the gas-phase ion-pair formation e⁻ + EtPO3H2 → CH3CH2P(O)OH⁺ + OH⁻ + e⁻, parent molecule: ethylphosphonic acid
functional: CCSD(T)//ωB97X-D3(BJ)
remark: not checked against measurements
thermodynamic threshold energy at 0 K: 10.72 eV

the gas-phase dissociative electron attachment e⁻ + HfCl4(NH3) → HfCl4⁻ + NH3
functional: ωB97M-V//ωB97X-D3(BJ)
remark: not checked against measurements
thermodynamic threshold energy at 0 K: -0.20 eV

dissociative electron attachment to gas-phase AsHBr yielding H⁻ and AsBr
functional: r2SCAN-D4//ωB97X-D3(BJ)
remark: not checked against measurements
thermodynamic threshold energy at 0 K: 2.05 eV

the gas-phase dissociative electron attachment e⁻ + HfCpH → HfCp + H⁻
functional: B2GP-PLYP-D3(BJ)//ωB97X-D3(BJ)
remark: not checked against measurements; a ground state's spin is unsure; a structure keeps a stray imaginary mode; spin-contaminated
thermodynamic threshold energy at 0 K: 2.52 eV

gas-phase DI channel e⁻ + PH<sub>2</sub>Br → 2e⁻ + PHBr⁺ + H
functional: CCSD(T)//ωB97X-D3(BJ)
remark: not checked against measurements
thermodynamic threshold energy at 0 K: 12.15 eV

gas-phase dissociative ionization e⁻ + GaMe(NMe2)2 → Ga(NMe2)2⁺ + CH3 + 2 e⁻
functional: ωB97M-V//ωB97X-D3(BJ)
remark: not checked against measurements
thermodynamic threshold energy at 0 K: 9.51 eV

dissociative electron ionisation of isolated In(OAc)<sub>3</sub> (products: In(OAc)<sub>2</sub>, rearranged OAc⁺, 2 e⁻)
functional: PBE0-D3(BJ)//ωB97X-D3(BJ)
remark: not checked against measurements
thermodynamic threshold energy at 0 K: 11.77 eV

gas-phase dissociative electron attachment e⁻ + Si(OH)2(OEt)2 → Si(OH)(OEt)2⁻ + OH
functional: B2GP-PLYP-D3(BJ)//ωB97X-D3(BJ)
remark: not checked against measurements
thermodynamic threshold energy at 0 K: 4.50 eV

gas-phase dissociative electron attachment e⁻ + Ta(NtBu)Br2 → Ta(NtBu)Br + Br⁻
functional: B2GP-PLYP-D3(BJ)//ωB97X-D3(BJ)
remark: not checked against measurements; a ground state's spin is unsure
thermodynamic threshold energy at 0 K: 1.52 eV

gas-phase dissociative electron attachment e⁻ + SnMe2(OMe)2 → SnMe2(OMe) + OCH3⁻
functional: B2GP-PLYP-D3(BJ)//ωB97X-D3(BJ)
remark: not checked against measurements
thermodynamic threshold energy at 0 K: 1.98 eV

gas-phase dissociative ionization e⁻ + CuH(vtms) → CuH + SiMe3(vinyl)⁺ + 2 e⁻, vtms: vinyltrimethylsilane
functional: r2SCAN-D4//ωB97X-D3(BJ)
remark: not checked against measurements
thermodynamic threshold energy at 0 K: 10.31 eV

the gas-phase dissociative ionization e⁻ + RuH(PF3)2 → Ru(PF3)2 + H⁺ + 2 e⁻
functional: ωB97M-V//ωB97X-D3(BJ)
remark: not checked against measurements; a ground state's spin is unsure
thermodynamic threshold energy at 0 K: 16.24 eV